{"formula": "gas-phase dissociation Ge(SMe)4⁺ → Ge(SMe)3 + SMe⁺", "xc": "ωB97M-V//ωB97X-D3(BJ)", "remark": "not checked against measurements", "reaction energy for dissociation at 0 K [eV]": 4.07}
{"formula": "gas-phase dissociation CF3COMe⁺ → CF3CO + CH3⁺", "case": "parent molecule: 1,1,1-trifluoroacetone", "xc": "ωB97M-V//ωB97X-D3(BJ)", "remark": "not checked against measurements", "reaction energy for dissociation at 0 K [eV]": 3.13}
{"formula": "gas-phase dissociation GeMeBr⁺ → GeMe + Br⁺", "xc": "ωB97M-V//ωB97X-D3(BJ)", "remark": "not checked against measurements", "reaction energy for dissociation at 0 K [eV]": 6.55}
{"formula": "gas-phase dissociation SnHMe2⁺ → SnMe2 + H⁺", "xc": "ωB97M-V//ωB97X-D3(BJ)", "remark": "not checked against measurements", "reaction energy for dissociation at 0 K [eV]": 8.75}
{"formula": "InH⁺ formation via neutral loss of NH₂ from InH(NH₂)⁺ in the gas phase", "xc": "ωB97M-V//ωB97X-D3(BJ)", "remark": "not checked against measurements; a structure keeps a stray imaginary mode", "reaction energy for dissociation at 0 K [eV]": 3.08}
{"formula": "gas-phase dissociation BHMeCl⁺ → BHCl⁺ + CH3", "xc": "ωB97M-V//ωB97X-D3(BJ)", "remark": "not checked against measurements", "reaction energy for dissociation at 0 K [eV]": 1.37}
{"formula": "gas-phase dissociation nBuSH⁻ (in loosely held pieces) → CH3CH2CH2CHSH⁻ + H", "case": "parent molecule: 1-butanethiol", "xc": "ωB97M-V//ωB97X-D3(BJ)", "remark": "not checked against measurements; the ion is at best metastable", "reaction energy for dissociation at 0 K [eV]": 2.74}
{"formula": "gas-phase dissociation AsH2(NEt2)⁺ → AsH(NEt2)⁺ + H", "xc": "ωB97M-V//ωB97X-D3(BJ)", "remark": "not checked against measurements; the ion is at best metastable", "reaction energy for dissociation at 0 K [eV]": 1.84}
{"formula": "the gas-phase dissociation WCl4Br⁻ → WCl4⁻ + Br", "xc": "ωB97M-V//ωB97X-D3(BJ)", "remark": "not checked against measurements; far from the other functionals", "reaction energy for dissociation at 0 K [eV]": 3.26}
{"formula": "the gas-phase dissociation ZnMe2(PMe3)⁺ → ZnMe2 + PMe3⁺", "xc": "ωB97M-V//ωB97X-D3(BJ)", "remark": "not checked against measurements", "reaction energy for dissociation at 0 K [eV]": 0.82}
{"formula": "gas-phase dissociation SbH2(SiMe3)⁺ → SbH2 + SiMe3⁺", "xc": "ωB97M-V//ωB97X-D3(BJ)", "remark": "not checked against measurements", "reaction energy for dissociation at 0 K [eV]": 0.88}
{"formula": "CHBrI₂⁺(g) dissociating from its rearranged geometry to CBrI₂(g) and H⁺(g)", "xc": "ωB97M-V//ωB97X-D3(BJ)", "remark": "not checked against measurements", "reaction energy for dissociation at 0 K [eV]": 8.22}
{"formula": "dissociation of gaseous TaCl(NH₂)⁻ into TaCl⁻ and NH₂", "xc": "ωB97M-V//ωB97X-D3(BJ)", "remark": "not checked against measurements; a ground state's spin is unsure", "reaction energy for dissociation at 0 K [eV]": 4.34}
{"formula": "the gas-phase dissociation SbHMe⁻ → SbH⁻ + CH3", "xc": "ωB97M-V//ωB97X-D3(BJ)", "remark": "not checked against measurements", "reaction energy for dissociation at 0 K [eV]": 2.03}
{"formula": "reaction AlF₂Cl⁺(g) → AlFCl(g) + F⁺(g)", "xc": "ωB97M-V//ωB97X-D3(BJ)", "remark": "not checked against measurements", "reaction energy for dissociation at 0 K [eV]": 11.86}
{"formula": "the gas-phase dissociation AlH2(OH2)⁺ → AlH(OH2) + H⁺", "xc": "ωB97M-V//ωB97X-D3(BJ)", "remark": "not checked against measurements; a structure keeps a stray imaginary mode", "reaction energy for dissociation at 0 K [eV]": 10.15}
{"formula": "BCl₂⁺ formation via neutral loss of AsH₃ from BCl₂(AsH₃)⁺ in the gas phase", "xc": "ωB97M-V//ωB97X-D3(BJ)", "remark": "not checked against measurements", "reaction energy for dissociation at 0 K [eV]": 1.70}
{"formula": "gas-phase dissociation SiCl(OMe)3⁻ → SiCl(OMe)2 + OCH3⁻", "xc": "ωB97M-V//ωB97X-D3(BJ)", "remark": "not checked against measurements; the ion is at best metastable", "reaction energy for dissociation at 0 K [eV]": 3.01}
{"formula": "HfO⁻ → O⁻ + Hf (gas phase)", "xc": "ωB97M-V//ωB97X-D3(BJ)", "remark": "not checked against measurements; includes a large, rough spin-orbit shift; an atom's spin-orbit lowering may be too small", "reaction energy for dissociation at 0 K [eV]": 7.26}
{"formula": "gas-phase dissociation WO2Et2⁺ (rearranged) → W(O)Et2 + O⁺", "xc": "ωB97M-V//ωB97X-D3(BJ)", "remark": "not checked against measurements; a ground state's spin is unsure", "reaction energy for dissociation at 0 K [eV]": 11.84}
{"formula": "gas-phase reaction Sn(O)H⁻ → SnO⁻ + H", "xc": "ωB97M-V//ωB97X-D3(BJ)", "remark": "not checked against measurements", "reaction energy for dissociation at 0 K [eV]": 2.47}
{"formula": "gas-phase dissociation Se(vinyl)⁺ (rearranged) → Se + C2H3⁺", "xc": "ωB97M-V//ωB97X-D3(BJ)", "remark": "not checked against measurements; a ground state's spin is unsure", "reaction energy for dissociation at 0 K [eV]": 3.10}
{"formula": "Sb(SH)⁺ → Sb⁺ + SH (gas phase)", "xc": "ωB97M-V//ωB97X-D3(BJ)", "remark": "not checked against measurements; an atom's spin-orbit lowering may be too small", "reaction energy for dissociation at 0 K [eV]": 3.12}
{"formula": "gas-phase reaction NiI₂⁻ → NiI⁻ + I", "xc": "ωB97M-V//ωB97X-D3(BJ)", "remark": "not checked against measurements; a ground state's spin is unsure", "reaction energy for dissociation at 0 K [eV]": 4.30}
{"formula": "gas-phase dissociation Te(NHMe)2⁺ → Te(NHMe)⁺ + NHMe", "xc": "ωB97M-V//ωB97X-D3(BJ)", "remark": "not checked against measurements; a ground state's spin is unsure; spin-contaminated", "reaction energy for dissociation at 0 K [eV]": 2.35}
{"formula": "gas-phase dissociation Ti(NMe2)(OH)⁻ → Ti(NMe2) + OH⁻", "xc": "ωB97M-V//ωB97X-D3(BJ)", "remark": "not checked against measurements; a ground state's spin is unsure", "reaction energy for dissociation at 0 K [eV]": 3.95}
{"formula": "the gas-phase dissociation ZnEtBr⁺ → ZnEt⁺ + Br", "xc": "ωB97M-V//ωB97X-D3(BJ)", "remark": "not checked against measurements", "reaction energy for dissociation at 0 K [eV]": 1.63}
{"formula": "the gas-phase dissociation CF3CH2CF3⁻ (rearranged) → CF3CHCF3⁻ + H", "case": "parent molecule: 1,1,1,3,3,3-hexafluoropropane", "xc": "ωB97M-V//ωB97X-D3(BJ)", "remark": "not checked against measurements; the ion is at best metastable", "reaction energy for dissociation at 0 K [eV]": 1.28}
{"formula": "the gas-phase dissociation PtF4⁺ → PtF3 + F⁺", "xc": "ωB97M-V//ωB97X-D3(BJ)", "remark": "not checked against measurements", "reaction energy for dissociation at 0 K [eV]": 7.51}
{"formula": "dissociation of gaseous Mg(CF₃)Cl⁻ into MgCl⁻ and CF₃", "xc": "ωB97M-V//ωB97X-D3(BJ)", "remark": "not checked against measurements", "reaction energy for dissociation at 0 K [eV]": 2.40}
{"formula": "gas-phase dissociation SiHMe(OEt)⁺ → SiHMe⁺ + OEt", "xc": "ωB97M-V//ωB97X-D3(BJ)", "remark": "not checked against measurements; a structure keeps a stray imaginary mode", "reaction energy for dissociation at 0 K [eV]": 5.67}
{"formula": "the gas-phase dissociation Ir(SiH3)(CO)⁻ → Ir(CO)⁻ + SiH3", "xc": "ωB97M-V//ωB97X-D3(BJ)", "remark": "not checked against measurements; includes a large, rough spin-orbit shift", "reaction energy for dissociation at 0 K [eV]": 4.01}